First-principles data

formula; symmetry; functional; result
La8O51Ti3W13; P3m1, no. 156; r2SCAN; "product of bulk resistivity and electron mean free path 35.3 10⁻¹⁶ Ω m²; product of bulk resistivity and mean free path along the most favourable axis 23.5 10⁻¹⁶ Ω m²; transport spin polarization (negative if minority spins dominate) 0.00 %"
Bi2Sb2Sn; P-3m1, no. 164; r2SCAN; "product of bulk resistivity and electron mean free path 64.2 10⁻¹⁶ Ω m²; product of bulk resistivity and mean free path along the most favourable axis 60.3 10⁻¹⁶ Ω m²; worst-axis ρλ product 73.8 10⁻¹⁶ Ω m²; transport spin polarization (negative if minority spins dominate) 0.00 %"
Sm12Ni27Sb20; P-6; r²SCAN+rVV10; "product of bulk resistivity and electron mean free path 30.0 10⁻¹⁶ Ω m²; product of bulk resistivity and mean free path along the most favourable axis 13.4 10⁻¹⁶ Ω m²; worst-axis ρλ product 78.3 10⁻¹⁶ Ω m²; transport spin polarization (negative if minority spins dominate) 0.00 %; plasma frequency anisotropy ωp,max/ωp,mid 2.8"
Hf2LiN4Zr; P4/mmm, no. 123; r2SCAN; "product of bulk resistivity and electron mean free path 18.0 10⁻¹⁶ Ω m²; product of bulk resistivity and mean free path along the most favourable axis 17.9 10⁻¹⁶ Ω m²; worst-axis ρλ product 18.0 10⁻¹⁶ Ω m²; transport spin polarization (negative if minority spins dominate) 0.00 %"
In3O6Sn; Ia-3, no. 206; r2SCAN; "product of bulk resistivity and electron mean free path 39.8 10⁻¹⁶ Ω m²; product of bulk resistivity and mean free path along the most favourable axis 39.8 10⁻¹⁶ Ω m²; worst-axis ρλ product 39.8 10⁻¹⁶ Ω m²; transport spin polarization (negative if minority spins dominate) 0.00 %"
Rh4Pd4Ge; I4/mmm; r2SCAN; "product of bulk resistivity and electron mean free path 8.2 10⁻¹⁶ Ω m²; product of bulk resistivity and mean free path along the most favourable axis 6.6 10⁻¹⁶ Ω m²; worst-axis ρλ product 9.4 10⁻¹⁶ Ω m²; transport spin polarization (negative if minority spins dominate) 0.00 %"
As2Lu3Se; Immm, no. 71; r²SCAN+rVV10; "product of bulk resistivity and electron mean free path 21.4 10⁻¹⁶ Ω m²; product of bulk resistivity and mean free path along the most favourable axis 20.0 10⁻¹⁶ Ω m²; worst-axis ρλ product 23.4 10⁻¹⁶ Ω m²; transport spin polarization (negative if minority spins dominate) 0.00 %"
Al3C7Hf4Zr; P63/mmc, no. 194; r2SCAN; "product of bulk resistivity and electron mean free path 45.0 10⁻¹⁶ Ω m²; product of bulk resistivity and mean free path along the most favourable axis 30.1 10⁻¹⁶ Ω m²; transport spin polarization (negative if minority spins dominate) 0.00 %"
RhTe2; Pnma, no. 62; PBEsol; "product of bulk resistivity and electron mean free path 34.6 10⁻¹⁶ Ω m²; product of bulk resistivity and mean free path along the most favourable axis 20.0 10⁻¹⁶ Ω m²; worst-axis ρλ product 74.5 10⁻¹⁶ Ω m²; transport spin polarization (negative if minority spins dominate) 0.00 %"